First-principles data

At the PBEsol on HSE06 geometries level, a Zr substitutional on Hf complexed with an Y substitutional on Hf in polar orthorhombic hafnium oxide (space group Pca2$_{1}$, No. 29) (charge 0, spin 1/2, about C1 symmetry, nucleus: O with 3 Hf at 2.05 to 2.15 Å, 2.7 Å from the atom with the most spin) (remark: the electron may be partly the host's own) shows a ¹⁷O Fermi contact term of -4.11 MHz, an electron–nuclear dipolar coupling constant T for ¹⁷O (A∥ = A$_{iso}$ + 2T) of -10.5 MHz, a quadrupolar coupling constant χ of oxygen-17 of 0.85 MHz and a local spin population from Voronoi analysis of 0.066 electrons.
According to r2SCAN on HSE06 geometries, a La substitutional on Hf in hafnium silicate (HfSiO$_{4}$) (space group I4$_{1}$/amd, No. 141) (charge +1, spin 1, about C1 symmetry, nucleus: O with 1 Si at 1.66 Å and 2 Hf at 2.19 to 2.29 Å, 2.25 Å from the atom with the most spin) (remark: the defect's images may have set the spin's place; in a test radical the isotropic part was over 25% off the all-electron value) has a ¹⁷O Fermi contact term of -32.3 MHz and an electron–nuclear dipolar coupling constant T for ¹⁷O (A∥ = A$_{iso}$ + 2T) of -27.5 MHz.
According to PBEsol on HSE06 geometries, a Mg substitutional on Si complexed with a Mg substitutional on Si in alpha-quartz silica (space group P3$_{2}$21, No. 154) (charge -1, spin 1/2, about C1 symmetry, nucleus: O with 1 O at 1.32 Å and 1 Mg at 2.25 Å, part of the defect and with the most spin) has a ¹⁷O Fermi contact term of -22.2 MHz, an electron–nuclear dipolar coupling constant T for ¹⁷O (A∥ = A$_{iso}$ + 2T) of -104 MHz, a quadrupolar coupling constant χ of oxygen-17 of 17.3 MHz and a local spin population from Voronoi analysis of 0.609 electrons.
At the DD-PBE0 on HSE06 geometries level, a Si substitutional on Hf complexed with a Si substitutional on Hf in ordered Hf$_{0.5}$Zr$_{0.5}$O$_{2}$ (space group Pc, No. 7) (polar orthorhombic phase, Hf and Zr in alternate (001) planes, charge +1, spin 1/2, about C1 symmetry, nucleus: O with 1 Si at 1.81 Å and 2 Zr at 2.33 to 2.66 Å, with the most spin) (remark: a lower, rearranged state exists) shows a ¹⁷O Fermi contact term of -45.3 MHz, an electron–nuclear dipolar coupling constant T for ¹⁷O (A∥ = A$_{iso}$ + 2T) of -111 MHz, a quadrupolar coupling constant χ of oxygen-17 of -9.94 MHz and a local spin population from Voronoi analysis of 0.696 electrons.
At the r2SCAN on HSE06 geometries level, an O vacancy complexed with a Ti substitutional on Zr in baddeleyite (zirconia) (charge -1, spin 1/2, on the O site with 3 Zr at a mean 2.09 Å, about C1 symmetry, nucleus: O with 3 Zr at 2.12 to 2.26 Å and 1 Ti at 2.18 Å, 2.18 Å from the atom with the most spin) (remark: in a test radical the isotropic part was over 25% off the all-electron value) shows a ¹⁷O Fermi contact term of 1.45 MHz and an electron–nuclear dipolar coupling constant T for ¹⁷O (A∥ = A$_{iso}$ + 2T) of 2.30 MHz.
According to DD-PBE0 on HSE06 geometries, a Zn substitutional on In complexed with a N substitutional on O in bixbyite indium oxide (charge +2, spin 1, on the In site with 6 O at a mean 2.19 Å, about C1 symmetry, nucleus: O with 4 In at 2.15 to 2.24 Å, 2.98 Å from the atom with the most spin) has a ¹⁷O Fermi contact term of -3.73 MHz, an electron–nuclear dipolar coupling constant T for ¹⁷O (A∥ = A$_{iso}$ + 2T) of -1.74 MHz, a quadrupolar coupling constant χ of oxygen-17 of -1.21 MHz and a local spin population from Voronoi analysis of 0.024 electrons.
At the DD-PBE0 on HSE06 geometries level, the H interstitial complexed with a F substitutional on O in θ-alumina (charge +1, spin 1/2, on the O site with 3 Al at a mean 1.83 Å, about C1 symmetry, nucleus: O with 3 Al at 1.73 to 1.84 Å, 2.51 Å from the atom with the most spin) (remark: this charge is never the stable one) shows a ¹⁷O Fermi contact term of -38.2 MHz, an electron–nuclear dipolar coupling constant T for ¹⁷O (A∥ = A$_{iso}$ + 2T) of -7.77 MHz, a quadrupolar coupling constant χ of oxygen-17 of 3.54 MHz and a local spin population from Voronoi analysis of 0.046 electrons.
At the PBEsol on HSE06 geometries level, a Li substitutional on Ga complexed with an In substitutional on Ga in monoclinic gallium oxide (charge -1, spin 1/2, on the Ga site with 4 O at a mean 1.84 Å and the Ga site with 6 O at a mean 2.00 Å, about C1 symmetry, nucleus: O with 3 Ga at 1.85 to 1.95 Å, 2.76 Å from the atom with the most spin) shows a ¹⁷O Fermi contact term of 0.96 MHz, an electron–nuclear dipolar coupling constant T for ¹⁷O (A∥ = A$_{iso}$ + 2T) of -2.36 MHz, a quadrupolar coupling constant χ of oxygen-17 of 7.03 MHz and a local spin population from Voronoi analysis of 0.012 electrons.
According to PBEsol on HSE06 geometries, a F substitutional on O complexed with a F substitutional on O in cubic yttrium oxide (space group Ia-3, No. 206) (charge -1, spin 1/2, about C1 symmetry, nucleus: O with 4 Y at 2.22 to 2.28 Å, 3.97 Å from the atom with the most spin) has a ¹⁷O Fermi contact term of -10.5 MHz, an electron–nuclear dipolar coupling constant T for ¹⁷O (A∥ = A$_{iso}$ + 2T) of -2.91 MHz and a local spin population from Voronoi analysis of 0.058 electrons.
According to PBEsol on HSE06 geometries, a Co substitutional on Ti in anatase titanium dioxide (charge +2, spin 3/2, about C1 symmetry, nucleus: O with 1 Co at 1.78 Å and 2 Ti at 2.20 to 2.38 Å, 1.78 Å from the atom with the most spin) (remark: a lower, rearranged state exists; another electronic state than HSE06's) has a ¹⁷O Fermi contact term of -9.14 MHz, an electron–nuclear dipolar coupling constant T for ¹⁷O (A∥ = A$_{iso}$ + 2T) of -24.4 MHz, a quadrupolar coupling constant χ of oxygen-17 of -4.24 MHz and a local spin population from Voronoi analysis of 0.670 electrons.
According to PBEsol on HSE06 geometries, Al on Zn's site next to Cu on Zn's site in wurtzite ZnO (space group P63mc) (charge +1, spin 1/2, about Cs symmetry, nucleus: O with 4 Zn at 1.97 to 1.98 Å, 4.98 Å from the atom with the most spin) has a ¹⁷O Fermi contact term of -1.80 MHz, an electron–nuclear dipolar coupling constant T for ¹⁷O (A∥ = A$_{iso}$ + 2T) of -1.63 MHz, a quadrupolar coupling constant χ of oxygen-17 of -0.43 MHz and a local spin population from Voronoi analysis of 0.009 electrons.
According to r2SCAN on HSE06 geometries, an Os substitutional on Ti in antiferrodistortive strontium titanate (charge +1, spin 3/2, about C1 symmetry, nucleus: O with 2 Ti at 1.87 to 2.04 Å and 2 Sr at 2.69 to 2.70 Å, 4.3 Å from the atom with the most spin) (remark: some of the distortion may be the host's own; in a test radical the isotropic part was over 25% off the all-electron value) has a ¹⁷O Fermi contact term of -0.52 MHz and an electron–nuclear dipolar coupling constant T for ¹⁷O (A∥ = A$_{iso}$ + 2T) of -0.54 MHz.
At the DD-PBE0 on HSE06 geometries level, a Ta substitutional on Sn complexed with a Ga substitutional on Sn in rutile tin dioxide (charge +1, spin 1/2, about Cs symmetry, nucleus: O with 1 Ga at 2.16 Å and 2 Sn at 2.19 to 2.21 Å, with the most spin) shows a ¹⁷O Fermi contact term of -52.4 MHz, an electron–nuclear dipolar coupling constant T for ¹⁷O (A∥ = A$_{iso}$ + 2T) of -132 MHz, a quadrupolar coupling constant χ of oxygen-17 of -13.3 MHz and a local spin population from Voronoi analysis of 0.901 electrons.
According to DD-PBE0 on HSE06 geometries, an O substitutional on N complexed with a Li substitutional on Al in wurtzite aluminum nitride (space group P6$_{3}$mc, No. 186) (charge +1, spin 1, about Cs symmetry, nucleus: O with 3 Al at 1.87 to 1.88 Å and 1 Li at 1.94 Å, part of the defect, 3.45 Å from the atom with the most spin) has a ¹⁷O Fermi contact term of 0.33 MHz, an electron–nuclear dipolar coupling constant T for ¹⁷O (A∥ = A$_{iso}$ + 2T) of 0.23 MHz, a quadrupolar coupling constant χ of oxygen-17 of 2.44 MHz and a local spin population from Voronoi analysis of 0.003 electrons.
According to DD-PBE0 on HSE06 geometries, an O vacancy complexed with an Y substitutional on Zr in zirconium silicate (ZrSiO$_{4}$) (space group I4$_{1}$/amd, No. 141) (charge 0, spin 1/2, about Cs symmetry, nucleus: O with 1 Si at 1.63 Å and 2 Zr at 2.13 to 2.32 Å, 3.31 Å from the atom with the most spin, mean of 2 alike) (remark: this charge is never the stable one) has a ¹⁷O Fermi contact term of -3.41 MHz, an electron–nuclear dipolar coupling constant T for ¹⁷O (A∥ = A$_{iso}$ + 2T) of -1.60 MHz and a local spin population from Voronoi analysis of 0.019 electrons.
At the PBEsol on HSE06 geometries level, the H interstitial complexed with a F substitutional on O in hexagonal germanium dioxide (charge +1, spin 1/2, about C1 symmetry, nucleus: O with 1 H at 0.99 Å and 2 Ge at 1.83 to 1.94 Å, 1.94 Å from the atom with the most spin) (remark: this charge is never the stable one) shows a ¹⁷O Fermi contact term of -160 MHz, an electron–nuclear dipolar coupling constant T for ¹⁷O (A∥ = A$_{iso}$ + 2T) of -11.5 MHz, a quadrupolar coupling constant χ of oxygen-17 of 8.74 MHz and a local spin population from Voronoi analysis of 0.085 electrons.
At the PBEsol on HSE06 geometries level, Al on Mg's site next to B on Mg's site in MgO (space group Fm-3m) (charge +1, spin 1/2, about Cs symmetry, nucleus: O with 5 Mg at 1.96 to 2.05 Å, 2.76 Å from the atom with the most spin) shows a ¹⁷O Fermi contact term of -45.4 MHz, an electron–nuclear dipolar coupling constant T for ¹⁷O (A∥ = A$_{iso}$ + 2T) of -4.03 MHz, a quadrupolar coupling constant χ of oxygen-17 of 1.26 MHz and a local spin population from Voronoi analysis of 0.038 electrons.
According to r2SCAN on HSE06 geometries, Ge on La's site next to Ge on La's site in hexagonal La2O3 (space group P-3m1) (charge -1, spin 1/2, about C1 symmetry, nucleus: O with 4 La at 2.30 to 2.56 Å, part of the defect, 3.38 Å from the atom with the most spin) (remark: this charge is never the stable one; in a test radical the isotropic part was over 25% off the all-electron value) has a ¹⁷O Fermi contact term of -0.31 MHz and an electron–nuclear dipolar coupling constant T for ¹⁷O (A∥ = A$_{iso}$ + 2T) of -0.23 MHz.